{"formula": "TaSiC2", "sg": "Pm", "xc": "PBE", "Ta-site bond length averaged over the 4 nearest neighbours [Å]": 2.093}
{"formula": "monoclinic TaSi5C5Sn", "sg": "Cm, #8", "xc": "PBEsol", "Ta-site bond length averaged over the 4 nearest neighbours [Å]": 2.253}
{"formula": "monoclinic Ba3Pb3Ta4S16", "sg": "C2/m, #12", "xc": "PBEsol", "Ta-site bond length averaged over the 4 nearest neighbours [Å]": 2.263}
{"formula": "monoclinic Li7TaAs4", "sg": "C2/c, #15", "xc": "r²SCAN", "Ta-site bond length averaged over the 4 nearest neighbours [Å]": 2.468}
{"formula": "monoclinic Cu2Ta2O7", "sg": "C2, #5", "xc": "PBE", "Ta-site bond length averaged over the 4 nearest neighbours [Å]": 1.870}
{"formula": "TaSi5C6", "sg": "Pm", "xc": "PBE", "Ta-site bond length averaged over the 4 nearest neighbours [Å]": 2.063}